Computed values

r2SCAN+rVV10 gives monoclinic Mg3P2O8(011) with a hexagonal Mg(10-11) overlayer a shortest interfacial contact distance of 1.97 Å and an interface dipole barrier of 0.19 eV.

r2SCAN+rVV10 gives triclinic Mg2V2O7(001) with a hexagonal TaSi2(0001) overlayer a shortest interfacial contact distance of 1.70 Å and an interface dipole barrier of -0.01 eV.

r2SCAN+rVV10 gives cubic CdTe(110) with a cubic Fe4N(110) overlayer a shortest interfacial contact distance of 2.58 Å and an interface dipole barrier of -0.33 eV.

r2SCAN+rVV10 gives P42/mnm RuO2(100) on Ia-3 Dy2O3(110) a shortest interfacial contact distance of 1.92 Å and an interface dipole barrier of 2.37 eV.

r2SCAN+rVV10 gives C2/m NbSb2(10-1) on P-3m1 HfSe2(0001) a shortest interfacial contact distance of 3.39 Å and an interface dipole barrier of -0.28 eV.

r2SCAN+rVV10 gives cubic LaAlO3(110) with a cubic LaCd(110) overlayer a shortest interfacial contact distance of 2.52 Å and an interface dipole barrier of 0.23 eV.

r2SCAN+rVV10 gives rhombohedral TeO3(10-11) with a cubic RhSi(100) overlayer a shortest interfacial contact distance of 1.61 Å and an interface dipole barrier of -1.45 eV.

r2SCAN+rVV10 gives orthorhombic BeSiN2(100) with a cubic Pd(111) overlayer a shortest interfacial contact distance of 2.06 Å and an interface dipole barrier of 0.18 eV.